Calculated properties

With r2SCAN with spin–orbit coupling, we obtain for the strontium zirconium oxide Sr2ZrO4 (Pbam, No. 55) a valence spin splitting of 0.00 meV, a valence spin splitting coefficient α of 0.00 eV Å, a conduction spin splitting of 0.00 meV and a conduction spin splitting coefficient α of 0.00 eV Å.
With r2SCAN with spin–orbit coupling, we obtain for the cesium gold iodide Cs5AuI4 (I4/m, No. 87) a valence spin splitting of 0.00 meV, a valence spin splitting coefficient α of 0.00 eV Å, a conduction spin splitting of 0.00 meV and a conduction spin splitting coefficient α of 0.00 eV Å.
Calculations on In2AgS3Cl (R-3m, No. 166) with r2SCAN with spin–orbit coupling yield a valence spin splitting of 0.00 meV, a valence spin splitting coefficient α of 0.00 eV Å, a conduction spin splitting of 0.00 meV and a conduction spin splitting coefficient α of 0.00 eV Å.
Calculations on the potassium gold bromide K2AuBr7 (I4/mmm, No. 139) with r2SCAN with spin–orbit coupling yield a valence spin splitting of 0.00 meV, a valence spin splitting coefficient α of 0.00 eV Å, a conduction spin splitting of 0.00 meV and a conduction spin splitting coefficient α of 0.00 eV Å.
Calculations on hafnium tetrachloride (HfCl4) (P2/c, No. 13) with r2SCAN with spin–orbit coupling yield a valence spin splitting of 0.00 meV, a valence spin splitting coefficient α of 0.00 eV Å, a conduction spin splitting of 0.00 meV and a conduction spin splitting coefficient α of 0.00 eV Å.
Calculations on zirconium pentatelluride (ZrTe5) (Cm, No. 8) with r2SCAN with spin–orbit coupling yield a valence spin splitting of 210 meV, a valence spin splitting coefficient α of 3.3 eV Å, a conduction spin splitting of 94 meV and a conduction spin splitting coefficient α of 2.1 eV Å.
Calculations on the sodium thallium lead chloride NaTlPb2Cl6 (R3, No. 146) with r2SCAN with spin–orbit coupling yield a valence spin splitting of 9 meV, a valence spin splitting coefficient α of 0.21 eV Å, a conduction spin splitting of 290 meV and a conduction spin splitting coefficient α of 1.3 eV Å.
With r2SCAN with spin–orbit coupling, we obtain for the scandium indium sulfide ScIn3S6 (R3, No. 146) a valence spin splitting of 22 meV and a conduction spin splitting of 0.00 meV.